First-principles data

HSE06-D3(BJ)//r²SCAN+rVV10 predicts that the reaction NH2(g) + H* → NH3(g) (abstraction by a radical) at a surface C atom at a step's edge on H-passivated 4H-SiC(0001) surface with bilayer steps (surface cell area 2.62 nm²) (remark: r2SCAN+rVV10 missed its lab check on barriers) has an energy barrier measured from the adsorbed state of 0.32 eV, a relative energy of the transition state (zero = separated reactants) of 0.10 eV, an Ea,rev (from adsorbed products) of 0.73 eV and a maximum uphill energy along the full pathway through desorption, from any state to any later one of 0.32 eV.
RPBE predicts that the (101)[010] symmetric tilt grain boundary in C11b WSi2 (extension normal to the interface at 0 K, in-plane cell vectors frozen, 24-site bicrystal, minimum width 3.2 Å, interfaces 12 Å apart, 450 eV kinetic energy cutoff, strain relative to the solute-free bicrystal length, tensile stress positive) (remark: not fully relaxed) has a normal stress σ at a strain of 15.75% of 24.1 GPa, a normal stress σ at a strain of 16.5% of 22.8 GPa and a normal stress σ at a strain of 18% of 23.6 GPa.